DFT results

Task: estimate the N12 result for YScSb (space group I4/mmm).
Answer: bulk modulus K 76 GPa

Task: estimate the DFT (PBEsol) result for CaZnCdWO<sub>6</sub> (space group R3).
Answer: hole eff. mass (directional harmonic avg.) 2.716 m_0 and 50th-percentile optical transition energy 6.366 eV

Q: What does DFT (r2SCAN) give for NbW<sub>3</sub>Mo (space group Fmm2) (under 2 GPa pressure)?
A: The unit cell dimension a is 3.177 Å, the unit cell dimension b is 4.498 Å, the cell length c is 22.58 Å, the ρ is 15.24 g/cm^3, the ⟨d<sub>NN</sub>⟩ is 2.730 Å and the distance from molybdenum to the closest atom in its first coordination shell is 2.720 Å.

Q: What does DFT (PBEsol) give for Sr<sub>2</sub>Ir (space group Fm-3m)?
A: The average volume per atom is 30.3 Å^3/atom.

Q: What does DFT (LDA) give for Al<sub>3</sub>N<sub>2</sub>Sb (space group Immm) (remark: doubtful: it relaxed to a cell whose proportions differ from the given one's by over 8%)?
A: The average volume per atom is 13.9 Å^3/atom.

Task: estimate the hybrid DFT (HSE06) result for Al<sub>2</sub>Ga<sub>2</sub>N<sub>2</sub>PAs (space group Amm2) (Amm2 ordering, 50% unlike pairs).
Answer: calculated bandgap 0.00 eV

Task: estimate the DFT (PBEsol) result for NaBiS<sub>2</sub> (space group Pmmn).
Answer: total energy with respect to the I41/amd-ordered phase -5.337 meV/atom

Task: estimate the PET-OMAD-S (machine-learned potential) result for WV2S2Se4 (space group Cm) (remark: doubtful: it includes the strain energy of another functional's geometry).
Answer: formation energy per atom -0.79 eV/atom

Q: What does PET-OMat-S (machine-learned potential) give for YCrCo<sub>6</sub> (space group P4/mmm)?
A: The VRH shear modulus G is 62.61 GPa, the polycrystalline Young's modulus (Hill) is 160.2 GPa, the elastic modulus C<sub>11</sub> is 184.1 GPa, the elastic modulus C<sub>12</sub> is 82.66 GPa, the elastic modulus C<sub>13</sub> is 98.19 GPa and the elastic modulus C<sub>33</sub> is 160.6 GPa.

Task: estimate the rev-vdW-DF2 result for Ta<sub>2</sub>GaSe<sub>2</sub> (space group R-3m).
Answer: average volume per atom 19.6 Å^3/atom

Task: estimate the DFT (PBEsol) result for Co<sub>2</sub>Cu<sub>5</sub>Ni<sub>5</sub> (space group C2/m) (at the lattice parameters of Co<sub>2</sub>Pt<sub>5</sub>Ni<sub>5</sub>).
Answer: D(E) averaged from about 0.4 eV below to about 0.4 eV above E<sub>F</sub> 1.258 states/eV per atom, electron spin polarization in an energy window around E<sub>F</sub> -57.51 % and highest spin magnetic moment among all atomic sites 1.878 Bohr magnetons

Task: estimate the r2SCAN+D3(BJ) result for ordered NiTe<sub>0.5</sub>Se<sub>1.5</sub> (space group R-3m).
Answer: average volume per atom 20.1 Å^3/atom

Q: What does hybrid DFT (HSE06) give for Ag<sub>2</sub>CdSiSTe<sub>3</sub> (space group P1) (P1 ordering, 50% unlike pairs)?
A: The average volume per atom is 29.2 Å^3/atom.

Q: What does r2SCAN+D3(BJ) give for C<sub>46</sub>H<sub>26</sub>Br<sub>6</sub>N<sub>8</sub>O<sub>12</sub> (space group P-1) (under 1.5 GPa pressure)?
A: The average volume per atom is 10.4 Å^3/atom.

Task: estimate the TM result for LaTlInAsSe<sub>4</sub> (space group P2/m).
Answer: average volume per atom 28.0 Å^3/atom

Q: What does DFT (PBEsol) give for N-Nb<sub>2</sub>O<sub>5</sub> (space group C2/m) (biaxial ε<sub>∥</sub> = -3.6%, (001) plane) (remark: doubtful: the cell isn't fully relaxed)?
A: The strain energy is 43.36 meV/atom and the average of the two in-plane principal stresses (tension taken as positive) is -13.36 GPa.

Task: estimate the SCAN result for Ag<sub>2</sub>ZnSiO<sub>4</sub> (space group I-4).
Answer: effective mass of electrons 0.32 m_0

Task: estimate the PET-OMat-S (machine-learned potential) result for Mn<sub>3</sub>Co<sub>2</sub>Ni<sub>7</sub> (space group Pmmm).
Answer: VRH shear modulus G 85.83 GPa, polycrystalline Young's modulus (Hill) 219.6 GPa, Voigt-Reuss-Hill Poisson ratio ν<sub>VRH</sub> 0.279, longitudinal wave velocity of the polycrystalline aggregate 5.724 km/s, S-wave velocity of the polycrystalline material 3.169 km/s and θ<sub>D</sub>^el 469.4 K

Task: estimate the MS0 result for Mo<sub>2</sub>WPt<sub>6</sub>Cu<sub>3</sub> (space group Cmmm) (biaxial ε<sub>∥</sub> = +2%, (001) plane).
Answer: D(E) averaged from about 0.4 eV below to about 0.4 eV above E<sub>F</sub> 0.525 states/eV per atom

Q: What does HSE06+D3 give for GaSH (space group Amm2)?
A: The calculated bandgap is 2.98 eV.

Q: What does DFT (r2SCAN) give for MnTiF<sub>6</sub> (space group P-1) (remark: doubtful)?
A: The hole eff. mass (directional harmonic avg.) is 1.893 m_0.

Task: estimate the hybrid DFT (HSE06) result for BeMnSe2 (space group I-42d).
Answer: net magnetic moment μ 0.00 μB per atom

Q: What does DFT (r2SCAN) give for Y<sub>2</sub>Mn<sub>3</sub>CoGa<sub>4</sub> (space group P-4m2) (remark: not the ground state)?
A: The average volume per atom is 17.9 Å^3/atom.

Q: What does PBEsol+D3 give for SnSSe (space group Ima2) (remark: doubtful: it relaxed to a cell whose proportions differ from the given one's by over 8%)?
A: The formation energy per atom is -0.28 eV/atom.

Q: What does HSE06+D3(BJ) give for Zr<sub>4</sub>O<sub>4</sub>TeS<sub>3</sub> (space group I4mm)?
A: The calculated bandgap is 1.75 eV.

Task: estimate the GAM result for TaCo<sub>5</sub> (space group Cmmm) (ferromagnetically ordered).
Answer: net magnetic moment μ 1.01 μB per atom

Q: What does DFT (r2SCAN) give for Ga<sub>5</sub>NAs<sub>3</sub>Bi (space group R3m)?
A: The calculated bandgap is 0.00 eV.

Task: estimate the DFT (PBEsol) result for MoCo<sub>6</sub>Ti<sub>5</sub> (space group Cmmm).
Answer: net magnetic moment μ 0.54 μB per atom

Q: What does MACE-MPA-0 (machine-learned potential) give for NbMo<sub>6</sub> (space group R-3m) (biaxial ε<sub>∥</sub> = +2.4%, (0001) plane)?
A: The average volume per atom is 16.3 Å^3/atom.

Q: What does DFT (r2SCAN) give for CsRbCd2SbAs (space group P1)?
A: The total energy with respect to the Imm2-ordered phase is 0.311 meV/atom.

Q: What does DFT (PBEsol) give for MnFeCoNi (space group Pmmm) (under 3 GPa pressure)?
A: The average volume per atom is 10.4 Å^3/atom.

Q: What does HSE06+D3 give for Xe (space group Fm-3m) (under 4 GPa pressure)?
A: The calculated bandgap is 7.55 eV.
When Xe (solid) at ambient pressure is measured, the band gap is 9.28 eV (Wannier exciton series limit, exciton absorption spectra).